Computed values

- B1 lead(II) sulfide, substitutional Rh impurity at the Pb site (Rh_Pb): DD-RSH-CAM (remark: spin-orbit coupling matters here, and is left out; less sure for a partly filled d or f shell; a charge may not be stable; this method missed its lab check) transition level above valence band (0/-1) 0.53 eV, transition level below conduction band (0/-1) 0.06 eV
- wurtzite gallium nitride (space group P6_3mc, hexagonal), Fe-Al pair (Fe_Ga–Al_Ga), charge 0, spin 5/2, about C1 symmetry, nucleus: Fe with 4 N at 1.96 to 1.97 Å, part of the defect and with the most spin: DD-PBE0 on HSE06 geometries net spin on the atom (in its Voronoi cell) 4.069 electrons
- single-layer WS2 stacked on polar single-layer CuInP2S6, 2x2 on 1x1, misfit strain in the polar layer, its P away from WS2, Cu-free side at the interface: optB86b-vdW (remark: not checked against measurements; this method probably binds layers somewhat too strongly) interlayer binding energy 19.34 meV/Å²
- amorphous multicomponent oxide with In, Ga and Zn cations in a mole ratio of 1:2:1, In atom (with a share of the trapped electrons; neighbours O at 2.14, 2.20, 2.25, 2.26 and 2.27 Å; nearest metal Ga at 2.81 Å; 2.0 Å from the defect) at an O vacancy with one H 3.9 Å away (charge -1; as H on metal; the missing O was bonded to 1 In, 2 Ga and 1 Zn; the metals nearest to the vacant site are Ga at 1.8 Å, In at 2.0 Å, In at 2.2 Å, Zn at 2.5 Å and In at 3.2 Å): HSE06 ΔSCF on r2SCAN geometries (remark: not checked against measurements; a learned potential made the glass; the structure isn't a minimum in HSE06; metals trap two of the electrons, and in HSE06 such forms are almost never as stable as charge +1; without the cell's charged background, about 0.2 eV higher per unit of positive charge) core-level In 3d binding-energy shift (relative to its element's mean in the defect-free film) -0.57 eV
- clean tantalum (110) surface, ordered monolayer of the thiol C12H23F3S (R-SH → RS* + ½ H2, R = 12,12,12-trifluorododecyl): r2SCAN+rVV10 on rev-vdW-DF2 geometries (remark: not checked against measurements; a small difference, which magnifies errors) reaction energy per added molecule (on going from 3.26 to 3.72 per nm², negative if favourable) -3.0 eV, reaction energy per added molecule (on going from 3.72 to 4.35 per nm², negative if favourable) -3.7 eV
- (0001) surface of β-Si3N4 covered with NH2 (6.0 nm⁻²) and NH (6.0 nm⁻²), reaction Ta-N-H* + AlMe3 → Ta-N-AlMe2* + CH4 (next cycle's ligand exchange; following N-H* + TaCl5 → N-TaCl4* + HCl and then N-TaCl4* + NH3 → N-TaCl3(NH2)* + HCl and then N-TaCl3(NH2)* + NH3 → N-TaCl2(NH2)2* + HCl and then N-TaCl2(NH2)2* + NH3 → N-TaCl(NH2)3* + HCl and then N-TaCl(NH2)3* + NH3 → N-Ta(NH2)4* + HCl; the grafted Ta is bonded to one NH of the surface), A_cell = 1.50 nm²: transition-state theory on rev-vdW-DF2//r2SCAN+rVV10 (remark: r2SCAN+rVV10 missed its lab check on barriers; this method's largest rise lies between other states) log10 of the rate constant of crossing the barrier in s⁻¹ (from an intermediate, 100 °C) 0.1, log10 of the rate constant of crossing the barrier in s⁻¹ (from an intermediate, 200 °C) 2.9, log10 of the rate constant of crossing the barrier in s⁻¹ (from an intermediate, 300 °C) 4.7, log10 of the rate constant of crossing the barrier in s⁻¹ (from an intermediate, 400 °C) 6.0
- single H₂O (molecular or dissociated into 2 OH) in a-GaZnO (Ga:Zn = 5:1), Fermi level set to the conduction-band minimum, against water vapor: HSE (remark: a learned potential made the glass; not checked against measurements, and a related check on crystals missed; without dispersion) standard deviation over sites beside voids of the formation energy (charge 0, as two hydroxyls) 0.38 eV, standard deviation over sites beside voids of the formation energy (charge 0, as a whole molecule) 0.41 eV
- O-deficient site (V_O) with added H close to the a-HfO2/a-Al2O3 interface, d_int = 5.0 Å (in a-Al2O3, from interface #1): HSE (remark: one site in one model) net spin moment (charge state -1) 0.00 μB, length of the H atom's shortest bond, to Al (charge state -1) 1.559 Å, intrinsic atomic orbital (IAO) charge of the H atom (charge state -1) -0.26 e
- H diffusion along the Σ5 (001) twist grain boundary in bcc Mo: RPBE (remark: the same calculation in r2SCAN missed its lab check) activation energy including any defect formation (along [310]) 0.35 eV, activation energy including any defect formation (along [-130]) 0.35 eV, activation energy in the easiest direction minus the bulk's 0.19 eV, activation energy in the easiest direction minus the bulk's, plus the segregation energy -0.67 eV
- 4H-SiC (0001) surface with all dangling bonds capped by H, reaction SiH2(g) + H* → SiH3* (insertion in a surface bond) at a surface Si atom, in-plane supercell area 0.98 nm²: r2SCAN+rVV10 (remark: not checked against measurements; a structure isn't fully relaxed) reaction energy (from the separated reactants to the product, at the best site found) -2.65 eV
- hydroxylated α-cristobalite SiO2(101) (single silanols, 4.9 OH/nm²), C atom (in C6H18BiClSbSi2; bonded to 3 H and Si; one of 6 alike) of the adsorbed product of the step O-BiCl2* + Sb(SiMe3)3 → O-BiCl(Sb(SiMe3)2)* + SiMe3Cl (earlier: BiCl3 binds at O-H and loses Cl as HCl), adsorption density 0.61 nm⁻²: HSE06 ΔSCF on r2SCAN+rVV10 geometries (remark: not checked against measurements; the product may have lower forms; less sure, as electrons probably drifted into a level that the hole pulls down) core-level C 1s binding-energy shift (relative to C bonded to 3 H and Si in gaseous Sb(SiMe3)3) -0.08 eV
- amorphous In-Ga-Zn oxide (In:Ga:Zn = 1:3:6), Zn atom (bonded to 4 O; 2.63 Å from the defect) at interstitial H (charge -1; as H on metal; nearest metals Zn at 1.6 Å, In at 2.2 Å, Zn at 2.6 Å, Ga at 2.7 Å and Ga at 3.1 Å): HSE06 on r2SCAN geometries (remark: such values missed their lab check; a learned potential made the glass; usually not the lowest form at this charge; includes a lasting rearrangement of the glass) quadrupole coupling C_Q of ⁶⁷Zn -24.8 MHz
- Rh(CH2CHCH2)3 on Rh(111) with 7.6 preadsorbed CO per nm², slab cell with a surface area of 1.57 nm²: rev-vdW-DF2 (remark: an adsorbed state may be short-lived) net Bader charge on the adsorbate 0.76 e, work function change on adsorption -2.05 eV, highest harmonic wavenumber of the adsorbate 3182 cm-1
- rhenium (space group P6_3/mmc, hexagonal), substrate-free layer, 1.12 nm thick, parallel to the (0001) plane, conduction along [11-20] at 300 K, 5 atomic planes thick: PBEsol on rescaled r2SCAN geometries (remark: not checked against measurements) ballistic conductance per width (Fermi level shifted by -0.2 eV) 17.9 G₀/nm, ballistic conductance per width (Fermi level shifted by -0.1 eV) 18.2 G₀/nm, ballistic conductance per width (Fermi level shifted by +0.1 eV) 19.0 G₀/nm, ballistic conductance per width (Fermi level shifted by +0.2 eV) 19.1 G₀/nm
- gas-phase ion-pair formation e⁻ + Zr(OMe)4(NCMe) → Zr(OMe)3(NCMe)⁺ + OCH3⁻ + e⁻, NCMe: acetonitrile: PBE0-D3(BJ)//ωB97X-D3(BJ) (remark: not checked against measurements) thermochemical threshold energy at 0 K 7.17 eV
- 11.6 HF nm⁻² on initially bare hexagonal La2O3(0001), 1.20 nm² slab cell: r2SCAN+rVV10 (remark: a rebuilt layer, which a real surface needn't reach; from a provisional projection) mean ICOHP of the intact back bonds to La before the modification (surface O bonded to 1 H of the added atoms) -3.91 eV, mean ICOHP of the intact back bonds to La after the modification (surface O bonded to 1 H of the added atoms) -2.73 eV